{"compound": "bare monoclinic HfO2(-111)", "system": "C atom (in C12H10Co2O6; bonded to O and Co; one of 4 alike) of reacted dicobalt hexacarbonyl tert-butylacetylene (rearranged), coverage 0.76 per nm²", "method": "r2SCAN+rVV10", "remark": "other products may be lower", "C-O bond distance [Å]": 1.14, "C-Co bond distance [Å]": 1.81, "vertical distance above the highest heavy atom of the adsorbate-free surface [Å]": 2.3}